YCa2SbO6 (space group P21/c) was studied in diffusion Monte Carlo on cohesion (with LDA's fixed nodes), where its cohesive energy by diffusion Monte Carlo equals 5.71 eV per atom. Within diffusion Monte Carlo on cohesion (with LDA's fixed nodes), paraelectric SbSI (space group Pnma) is found to have a cohesive energy by diffusion Monte Carlo of 2.61 eV per atom. bcc TeF6 was studied in diffusion Monte Carlo on cohesion (with LDA's fixed nodes), where its cohesive energy by diffusion Monte Carlo equals 3.01 eV per atom. Within diffusion Monte Carlo on cohesion (with LDA's fixed nodes), double perovskite MgLaNaTeO6 is found to have a cohesive energy by diffusion Monte Carlo of 4.78 eV per atom.